DFT results

Sc4RhIn (#123)
functional: r2SCAN+D3(BJ)
net moment: 0.42 μB/atom